Computed values

GGA-PBEsol gives Mo2Nb6Ta (C2/m) (remark: without LO-TO splitting) a top zone-centre optical mode of 233 cm^-1. HSE gives RuGeSi(100) surface (P4/nmm) (10.2 Å thick) (remark: doubtful: it includes the strain energy of another functional's geometry) a specific surface energy of 1.38 J m⁻². HSE12 predicts that GaFe5 (Cmmm) has a density of states within about 0.2 eV of the Fermi energy of 0.279 states/eV per atom, an electron spin polarization in an energy window around E_F of -26.79 % and a maximum site-projected spin moment of 3.077 Bohr magnetons. rev-vdW-DF2 gives ZnSbI (P21/m) an average volume per atom of 34.3 Å^3/atom.